compound; space group; case; functional; result
Ge3Si7C2; Cm; -; GFN1-xTB (tight binding); electronic DOS in a window of about ±0.4 eV centered on the Fermi energy 0.112 states/eV per atom
Cu₄SnGeTe₆; Cm; -; LDA; "electronic DOS in a window of about ±0.4 eV centered on the Fermi energy 0.243 states/eV per atom; ΔH_mix relative to Cu₂SnTe₃ (Cm) and Cu₂GeTe₃ (Cm) 2.387 meV atom⁻¹"
Zr₅Sc₃Pb₈; Cm; -; HSE06; electronic DOS in a window of about ±0.4 eV centered on the Fermi energy 0.393 states/eV per atom
CaZr₃N₄; P6₃/mmc; neutral N monovacancy (next to 6 Zr), 48-atom cell; PBEsol; electronic DOS in a window of about ±0.4 eV centered on the Fermi energy 0.255 states/eV per atom
AlB2-type molybdenum diboride; -; -; r²SCAN+rVV10; electronic DOS in a window of about ±0.4 eV centered on the Fermi energy 0.481 states/eV per atom
TiTaNiAl5; P4/mmm; Ge substituting for Al (next to 8 Al and 4 Ta), 1 in 20; SOGGA; "electronic DOS in a window of about ±0.4 eV centered on the Fermi energy 0.715 states/eV per atom; spin polarization ratio near the Fermi energy 0.96 %; M_tot per cell 4.202 μB; highest spin magnetic moment among all atomic sites 0.423 μB"
Mg₂IrCuO₆; R3; neutral Cu monovacancy, 40-atom cell; r²SCAN+SOC; electronic DOS in a window of about ±0.4 eV centered on the Fermi energy 0.526 states/eV per atom
Ba₂Ru₂AsP; Imma; -; r²SCAN+SOC; "electronic DOS in a window of about ±0.4 eV centered on the Fermi energy 0.589 states/eV per atom; ΔH_mix relative to BaRuP (P4/nmm) and BaRuAs (P4/nmm) 1.471 meV atom⁻¹"
GaGe₂Sb; I4̄2d; neutral Ge monovacancy, 32-atom cell; HSEsol; electronic DOS in a window of about ±0.4 eV centered on the Fermi energy 0.034 states/eV per atom
Sc5TiAs6; C2/m; neutral Sc vacancy (site 2 of 3), 36-atom cell; r2SCAN; electronic DOS in a window of about ±0.4 eV centered on the Fermi energy 0.215 states/eV per atom
ordered In₀.₅Ga₀.₅Sb; R3m; neutral Ga on the In site (site 2 of 2), 32-atom cell; LDA; electronic DOS in a window of about ±0.4 eV centered on the Fermi energy 0.078 states/eV per atom
TaPd₉Sb₂; P4/mmm; Zn-on-Pd substitution (site 1 of 4), 11.1% Zn; MS-B86bl; electronic DOS in a window of about ±0.4 eV centered on the Fermi energy 0.793 states/eV per atom